Simulation summary

Formula	Symmetry	Method	G [GPa]	Young's modulus [GPa]
orthorhombic GdNiC2	#38	DFT (r2SCAN)	100	248
rhombohedral Zr3NbSe8	#166	DFT (r2SCAN)	14	35
Zn2Si2As3P	C2	DFT (r2SCAN)	51	127
orthorhombic Cu2SiS3	#44	r²SCAN+rVV10	38	100
cubic Ba16O15S	#229	DFT-PBEsol	36	92
rhombohedral ScTiN2	#166	DFT-PBEsol	193	463
TiNi4Ga3	Im-3m	DFT (r2SCAN)	60	161
α-BaCu2S2	-	DFT (r2SCAN)	35	91
LiCd2GaTe4	I-4	r²SCAN+rVV10	14	38
tetragonal CuBe2GaTe4	#82	DFT (r2SCAN)	35	87
monoclinic CsAlSe2	#15	r²SCAN+rVV10	14	36
orthorhombic Ce3FeC3	#63	DFT (r2SCAN)	56	143
monoclinic Sr7CoTi6Ir2O24	#8	DFT (r2SCAN)	86	221
orthorhombic BaCu3O4	#65	r²SCAN+U	41	107
orthorhombic GdAuZn2	#63	DFT-PBEsol	30	81
tetragonal ordered Mg0.75Cd0.25S	#121	r²SCAN+rVV10	19	53